First-principles data

[revPBE] rhombohedral Cs₄PbBr₆ (remark: the highest polar mode's): TO phonon at Γ = 89.4 cm⁻¹
[HSEsol] bunsenite (NiO): TO phonon at Γ = 404 cm⁻¹ [measured: zone-centre TO phonon = 401 cm⁻¹ (NaCl type)]
[optB88-vdW] rock-salt MgS [Fm-3m]: TO phonon at Γ = 228 cm⁻¹ [measured: zone-centre TO phonon = 237 cm⁻¹ (NaCl type)]
[HSEsol] cubic perovskite KTaO₃ (remark: the highest polar mode's): TO phonon at Γ = 190 cm⁻¹